First-principles data

Crystal, Case, Theory, Remark, "Oxygen-to-fluorine substitution energy of the bare film per O replaced by 2 F (reactant HF, byproduct H2O, negative if favorable) [eV]"
"freestanding Hf0.5Zr0.5O2 membrane with (001) faces and 8 cation layers, derived from the polar oIII polymorph (Pca2_1)", "polar axis c, Hf and Zr in alternate planes, with 2 × (O replaced by 2 F) on each face per 26 Å² cell, faces named by its polarization as cut", LDA on r²SCAN+rVV10 geometries, "not checked against measurements; the film left that phase as it relaxed, and what it became depends on the search; rough, as the bare film leaves this phase", -2.998